Computed values

## GaCo3 [P6_3/mmc]
DFT-r2SCAN results
calculated E_g: 0.00 eV

## Co4(C2O4)(PO4)2·2H2O [P2_1/c]
DFT-HSE06 results
calculated E_g: 4.26 eV

## Ti5O8 [P1]
DFT-HSE06 results
calculated E_g: 1.47 eV

## Ni2Pt [C2/m]
DFT-HSE06 results
calculated E_g: 0.00 eV